We ran PBEsol on HSE06 geometries on an Ag_Si center in β-Si₃N₄ (P6₃/m) (charge -1, spin 1, about Cs symmetry, nucleus: Ag with 4 N at 2.02 to 2.08 Å, part of the defect and with the most spin) (remark: transition-metal guests' couplings missed their lab check; the orbital term is left out, and may be large) and found that its anisotropic ¹⁰⁷Ag hyperfine constant b (A∥ = a + 2b) is -7.37 MHz.